Calculated properties

Calculations on the GaInPAs(11-20) surface [R3m] (12.4 Å slab) with PBE+D3(BJ) yield an electron affinity (EA) of 4.12 eV.
With GGA-PBE, we obtain for the zinc blende indium monophosphide(110) surface [F-43m] (6.2 Å slab) an electron affinity (EA) of 4.60 eV. Experiment gives it an electron affinity of 4.38 eV (single crystal, (110) face, photoelectric threshold minus gap).
With r2SCAN+rVV10, we obtain for a two-dimensional structure of 1T-stannic selenide (4-layer) an electron affinity (EA) of 5.32 eV. As measured, SnSe2 (P-3m1) has an electron affinity of 5.18 eV (n-type).
Calculations on the (10-10) surface of wurtzite CdO [P63mc] (15.5 Å film) with HSE yield an electron affinity (EA) of 5.10 eV.
Calculations on the AlGa2P2As(11-20) surface [P3m1] (3.9 Å slab) with PW91 yield an electron affinity (EA) of 3.57 eV.
With r²SCAN, we obtain for the BiCdS2Br(010) surface [C2/m] (8.0 Å slab) an electron affinity (EA) of 4.11 eV.
With r²SCAN, we obtain for the (11-20) surface of Li2SnN2 [P-3m1] (6.5 Å film) an electron affinity (EA) of 3.39 eV.
With GGA-PBEsol, we obtain for the (001) surface of clinopyroxene MgGeO3 [C2/c] (10.3 Å film) an electron affinity (EA) of 4.65 eV.
Calculations on a sheet of GeBi2Te4 [R3m] (2 layers) with r²SCAN (remark: doubtful) yield an electron affinity (EA) of 4.33 eV.
Calculations on the AlSc2N3(110) surface [I4/mmm] (6.6 Å slab) with GGA-PBE yield an electron affinity (EA) of 2.74 eV.
Calculations on a sheet of BiSc3Se2S4 with PBE+SOC (remark: doubtful) yield an electron affinity (EA) of 5.12 eV.
Calculations on the ordered Mg0.5Zn0.5O(11-20) surface [P3m1] (4.9 Å slab) with GGA-PBEsol yield an electron affinity (EA) of 3.45 eV.
Calculations on the (11-20) surface of α-GeTe [R3m] (8.3 Å film) with GGA-PBEsol yield an electron affinity (EA) of 4.09 eV. Experiment gives GeTe (R3m) an electron affinity of 4.2 eV (2e+20 carriers per cm³, from Al-Al2O3-GeTe junction, tunnelling).
With DFT-LDA, we obtain for a two-dimensional structure of orthorhombic thallium monoiodide (2-layer) an electron affinity (EA) of 3.19 eV. When TlI (Cmcm) is measured, the electron affinity is 3 eV (p-type).
With DFT-LDA, we obtain for a sheet of In3AlGa2Se6 (remark: doubtful) an electron affinity (EA) of 4.94 eV.
With r2SCAN+D3(BJ), we obtain for a two-dimensional structure of PtHfS4 [P2/m] (layer count 1) (remark: doubtful: the cell's symmetry or starting geometry may have kept it from a lower structure) an electron affinity (EA) of 5.23 eV.